Simulation summary

* BaSnF4 (P4/nmm): r2SCAN+rVV10 min ω_opt(Γ) 50 1/cm, highest Γ-point phonon frequency including LO–TO splitting 460 1/cm, minimum eigenvalue of the static dielectric tensor 7.67
* rhombohedral HgTaS2 (No. 166): r2SCAN+rVV10, for the best-conducting or the mean polarisation (remark: above a zero of ε1 at 1.00 eV that is too damped to count) lowest plasmon energy ħω_p (highest-conductivity or averaged polarization) 18.76 eV
* tetragonal YSeS (No. 129): r2SCAN smallest principal plasma frequency ħω_p 0.95 eV, fraction of incident solar radiation absorbed by a flat surface 42 %, plasmonic figure of merit −ε′/ε″ at 633 nm 1.01, reflectance at 633 nm 66 %, luminous transmittance in daylight (10 nm film) 86 %
* La2NiPd5 (P4/mmm): isotropic Eliashberg theory in PBEsol isotropic Eliashberg T_c 0.0 K
* trigonal KBaCu2As2 (No. 164): r2SCAN ΔH_f -0.63 eV atom⁻¹
* Cs2AgGeBr4Cl2 (I4/mmm): PBEsol ω_ln 7.8 meV, defect-free London length λ_L 107 nm, coherence length ξ of the defect-free superconductor 250 nm, relative width of the superconducting gap distribution on the Fermi surface 51 %, λ⟨ω²⟩ 72 meV²
* orthorhombic KAlTiO4 (No. 34): PBEsol net magnetization 0.00 μB per atom
* SnAs2S (Pmn21): DD-RSH-CAM with spin-orbit coupling calculated difference between the lowest direct and fundamental band gaps (E_dir − E_g) in DD-RSH-CAM 0.17 eV